{"formula": "KNaLi2Se2", "sg": "P4mm", "xc": "HSE06 hybrid DFT", "theoretical density [g/cm³]": 2.884, "average nearest-neighbor distance ⟨dNN⟩ [angstrom]": 2.796, "a [angstrom]": 4.354, "lattice parameter c [angstrom]": 7.105, "mean Se-site bond distance (CN = 4) [angstrom]": 2.605}
{"formula": "HfNb5Pd2", "sg": "Immm", "case": "+2% (100) biaxial strain", "xc": "HSE06 hybrid DFT", "density of states within about 0.2 eV of the Fermi energy [states/eV per atom]": 0.844, "strain energy [meV atom⁻¹]": 5.449, "half-trace of the in-plane stress tensor (compression negative) [GPa]": 2.185}
{"formula": "Hf2MnAu", "sg": "P4/mmm", "xc": "DFT (PBEsol)", "remark": "without LO-TO splitting", "ω_max(Γ) [1/cm]": 221}
{"formula": "InAl2P2Bi", "sg": "Cm", "xc": "PET-OMAD-S (machine-learned potential)", "volume [A^3/atom]": 25.2}
{"formula": "Sc3Sb", "sg": "Pm-3n", "xc": "DFT (PBEsol)", "remark": "without LO-TO splitting", "ω_max(Γ) [1/cm]": 300}
{"formula": "Ca2HfNbN4", "sg": "P2/m", "xc": "DFT-LDA", "density of states within about 0.2 eV of the Fermi energy [states/eV per atom]": 0.220}
{"formula": "MgCd2Hg2O5", "sg": "P1", "xc": "MACE-MPA-0 (machine-learned potential)", "volume [A^3/atom]": 16.5}
{"formula": "Sm3CoSn", "sg": "Pm-3m", "case": "on the lattice of La3CoSn", "xc": "optB86b-vdW+U", "magnetic moment per atom [μB/atom]": 3.30}
{"formula": "Pb2Ge3", "sg": "R3m", "xc": "DFT (PBEsol)", "remark": "metallic, and in good metals electrons carry most of the heat; the lattice part leaves out scattering by electrons, so may be too high", "lowest optical phonon frequency at Γ (imaginary shown as negative) [1/cm]": 21.75, "Tr(κL)/3 at 300 K [W/(m K)]": 4.451, "lattice thermal conductivity perpendicular to the c axis at 300 K [W/(m K)]": 5.097, "Tr(κL)/3 at 300 K with zero isotopic mass variance [W/(m K)]": 4.520}
{"formula": "BeCdSn2Sb3As", "sg": "Cm", "xc": "r2SCAN meta-GGA", "volume [A^3/atom]": 29.6}
{"formula": "Ba2Sr2Ag", "sg": "P4/mmm", "xc": "rMS-RPBEl", "formation energy per atom [eV per atom]": -0.10}
{"formula": "Hf2CoSn3", "sg": "Cmmm", "xc": "SevenNet-0 (machine-learned potential)", "formation energy per atom [eV per atom]": -0.14}